{"formula": "TaWGe₂Si₂", "sg": "Cmmm, No. 65", "xc": "LAK", "volume [Å³ per atom]": 15.0}